DFT results

Calculations on Ba2InO3Br in P4/nmm with N12-SX yield a theoretical VBM–CBM gap of 3.26 eV.
With hybrid DFT (HSE06), we obtain for the (010) surface of CuPdBiSe3 in P212121 (t_film = 11.9 Å) an E_vac − E_CBM of 4.61 eV.
With DFT (r2SCAN), we obtain for Mg3SSe2 in Cc a V/N of 24.9 Å^3/atom.
With hybrid DFT (HSE06), we obtain for the (100) surface of Co3Ag2Cu2 in I4mm (t_film = 5.3 Å) a theoretical VBM–CBM gap of 0.00 eV.
Calculations on a Zn substitutional on Ga in GaBAs2 in P3m1 (1 of 9 replaced) with hybrid DFT (HSE06) (remark: doubtful) yield an energy of substitution of 0.40 eV.
Calculations on Ca2Ni2Zn in Immm with hybrid DFT (HSE06) yield a theoretical VBM–CBM gap of 0.00 eV.
Calculations on Li substituting for Zn (8-fold site) in Ca2Ag4Zn3Al in C222 (1 in 9) with DFT (r2SCAN) (remark: doubtful) yield a density of states N(E) averaged over approximately EF ± 0.4 eV of 0.401 states/eV per atom.
With DFT (r2SCAN), we obtain for Hf2Zr2PtCu in Pm a density of states N(E) averaged over approximately EF ± 0.4 eV of 0.659 states/eV per atom and a ΔE_mix vs. Cmmm Hf4PtCu and Cmmm Zr4PtCu of 4.204 meV/atom.
Calculations on a Ge substitutional on Sn in niggliite (PtSn) (6.25% Ge substitution) with hybrid DFT (HSE06) yield a density of states N(E) averaged over approximately EF ± 0.4 eV of 0.279 states/eV per atom.
With DFT (r2SCAN), we obtain for the (110) surface of MgYScAl in F-43m (5.0 Å film) a vacuum work function of 3.53 eV.
With r2SCAN+D3(BJ), we obtain for Li3BiO4 in P2/c a theoretical largest gap near EF of 2.686 eV and a theoretical ε(lowest unoccupied) − ε(highest occupied) of 2.144 eV.
With r2SCAN+SOC, we obtain for neutral interstitial C in TiTaRu6 in P4/mmm (supercell of 32 atoms) a density of states N(E) averaged over approximately EF ± 0.4 eV of 0.962 states/eV per atom.
Calculations on Ga2Al2NP3 in P3m1 with SevenNet-l3i5+D3(BJ) (machine-learned potential) yield a second-order elastic constant C44 of 33.19 GPa, a Poisson's ratio (Voigt–Reuss–Hill average) of 0.343, an estimated Vickers hardness (empirical correlation) of 4.837 GPa, a polycrystalline P-wave velocity of 6.145 km/s, a polycrystalline shear wave velocity of 3.002 km/s and a Debye temperature (elastic) of 386.4 K.
Calculations on the (010) surface of SrCF in C2/m (t_film = 4.1 Å) with HSEsol yield an E_vac − E_CBM of 1.14 eV.
With hybrid DFT (HSE06), we obtain for zinc-blende gallium monophosphide in F-43m a theoretical largest gap near EF of 2.270 eV and a theoretical ε(lowest unoccupied) − ε(highest occupied) of 2.270 eV. Experimentally, GaP (F-43m) has a band gap of 2.26 eV (zinc blende, indirect).
Calculations on a neutral S-on-Te antisite (next to 3 Hf) in HfSnS3Te in Cm (24-atom supercell, referenced to the pure elements) with r2SCAN+D3(BJ)-ATM yield a ΔEf of -1.26 eV.
With PET-MAD-S 1.6 (machine-learned potential), we obtain for the (010) surface of ordered In0.5Ga0.5As in Amm2 (t_film = 8.2 Å) an E_surf of 0.38 J m-2.
Calculations on the (001) surface of SrCu2In5 in C2/m (8.1 Å film) with r2SCAN+SOC yield a density of states N(E) averaged over approximately EF ± 0.2 eV of 0.433 states/eV per atom.
With r2SCAN+rVV10, we obtain for the (101) surface of Pb2SSe in I41/amd (10.7 Å film) an E_vac − E_CBM of 3.36 eV.
With DFT-LDA, we obtain for the (111) surface of TiRh3 in Pm-3m (t_film = 11.0 Å) a density of states N(E) averaged over approximately EF ± 0.2 eV of 1.056 states/eV per atom.
Calculations on the (010) surface of ZnSnPSb in Cc (4.2 Å film) with DFT (PBEsol) yield an E_vac − E_CBM of 4.31 eV.
Calculations on a (101) film of CaCu4Zn4 (about 11 Å thick (on the ordered crystal's own axes)) with DFT (r2SCAN) yield a vacuum work function of 4.21 eV.
With DFT (r2SCAN), we obtain for Yb6O6SeS2 in P-31m (remark: doubtful: two programs disagree under PBEsol; 4f levels left out) a theoretical VBM–CBM gap of 3.11 eV.
With DFT (r2SCAN), we obtain for a neutral Zn vacancy (site 2 of 5) in MgZn5O6 in Pm (24-atom cell) a total magnetization of the cell of 2 Bohr magnetons and a maximum local spin moment of 0.422 Bohr magnetons.